DFT results

a free-standing (0001) film of 6 cation layers cut from wurtzite (P63mc) ZnO, 2×2 cell, with 2 × (OH⁻ added on the positive face and H⁺ added on the negative face) per 36 Å² cell by r²SCAN+rVV10 (remark: not checked against measurements) → mean d(M–O_4c) at the P⁺ surface 1.98 Å, mean Bader charge of 4-coordinate oxygen at the positively polarised face -1.26 e, ⟨d(M–OH)⟩ for μ_3-OH on the P+ face 2.17 Å, mean Bader charge on OH bonded to 3 cations at the positive polar face -0.69 e